Bi2 Pd5 Sr1 (space group Immm, No. 71), (001) facet, 17.2 Å thick film; HSE06; work function: 4.39 eV
Fe2 Ge1, (110) slab, thickness ~11 Å, Ru replacing the outermost Fe atoms; HISS (remark: doubtful); work function: 4.62 eV
Co2 Ni1 Si5 V1 (space group Imm2, No. 44), (100) facet, 7.5 Å thick film; v2-sregTM; work function: 4.80 eV
Nb2 Ru1 (space group I4/mmm, No. 139), (001) facet, 4.8 Å thick film; optB88-vdW; work function: 3.89 eV
Ag5 Au3 (space group I-4m2, No. 119), (100) facet, 10.2 Å thick film; r2SCAN; work function: 4.48 eV
CoGe2 (space group I4/mcm), (101) surface, 9.4 Å film; r2SCAN; work function: 4.67 eV
Nb1 Ni3 (space group R-3m, No. 166), (0001) facet, 19.2 Å thick film; EV93; work function: 4.27 eV
Nb1 Ru5 Ti4 (space group P4/mmm, No. 123), (110) facet, 8.7 Å thick film; PBEsol; work function: 4.58 eV
Mo6 Nb5 Ti1 (space group Immm, No. 71), (001) facet, 13.5 Å thick film; HISS; work function: 4.75 eV
N1 V8 (space group P4_2/mnm, No. 136), (100) facet, 4.3 Å thick film; r2SCAN; work function: 4.62 eV
Al4 Ir2 Mn1, (0001) slab, ca. 13 Å thick, in the ordered crystal's own setting, outermost Al sites occupied by Ga; HSE03 (remark: doubtful); work function: 4.26 eV
B4 Nb3 (space group Immm, No. 71), (100) facet, 4.7 Å thick film; r2SCAN+SOC; work function: 4.25 eV; vs expt.: B4 Nb3 (Immm): work function = 3.88 eV (extrapolated to 0 K from linear high-temperature dependence)
Cu1 Mg3 Pd1 (space group Cmcm, No. 63), (100) facet, 4.5 Å thick film; rev-vdW-DF2 (remark: doubtful); work function: 3.69 eV
Co3 Ni1 (space group Pmmn, No. 59), (100) facet, 4.0 Å thick film; PBEsol; work function: 5.15 eV
K1 Te2 Zr1 (space group R3m, No. 160), (11-20) facet, 8.1 Å thick film; PBEsol; work function: 3.45 eV
Mo1 Pd2 (space group R-3m, No. 166), (0001) facet, 6.7 Å thick film; PBEsol; work function: 4.33 eV
Ni1 Pd1 Sb1 (space group F-43m, No. 216), (110) facet, 4.1 Å thick film; r2SCAN+rVV10; work function: 4.73 eV
Mo2 Ta2 W1 (space group Fmm2, No. 42), (010) facet, 6.8 Å thick film; optB88-vdW; work function: 5.02 eV
MgCd2ZnO4 (space group C2/m), (010) surface, 4.7 Å film; r2SCAN; work function: 4.67 eV
Au2 Ga1 Sr1 (space group P6_3/mmc, No. 194), (11-20) facet, 11.3 Å thick film; PBEsol; work function: 3.70 eV
Pt4 Rh1, (110) slab, ~9 Å thick ({210} of the parent cubic lattice), outermost Pt replaced by Pd; PBEsol+SOC; work function: 4.98 eV
V5Ru2 (space group C2/m), (100) surface, 9.3 Å film; r2SCAN; work function: 3.99 eV
Bi1 Sn2 Zn1 (space group R3m, No. 160), (11-20) facet, 8.7 Å thick film; sX-LDA; work function: 4.27 eV
Cr1 Mo3 (space group P4/mmm, No. 123), (110) facet, 4.3 Å thick film; r2SCAN; work function: 4.50 eV
Bi3 Pd4 (space group I4/mmm, No. 139), (101) facet, 10.4 Å thick film; HSE06; work function: 4.28 eV
O1 V1 (space group R-3m, No. 166), (11-20) facet, 7.9 Å thick film; r2SCAN (remark: doubtful); work function: 3.91 eV
La1 Mg2 Zn4 (space group I4/mmm, No. 139), (100) facet, 10.4 Å thick film; PBEsol; work function: 4.14 eV
I6 Li2 Te1, neutral Li-on-Te antisite in a sheet, 63 atoms per supercell; PBEsol; work function: 6.18 eV
U2Pt2In (space group P42/mnm), (100) surface, 7.4 Å film; LDA; work function: 3.64 eV
C2 Nb4 P1 Sn1 (space group P-6m2, No. 187), (11-20) facet, 8.1 Å thick film; HSE06; work function: 4.03 eV
Au1 Ti4 Zn1 (space group P4/mmm, No. 123), (110) facet, 4.2 Å thick film; r2SCAN+SOC; work function: 4.11 eV
Ga1 Hf2 Nb1 (space group P4/mmm, No. 123), (110) facet, 4.9 Å thick film; HSE06; work function: 4.34 eV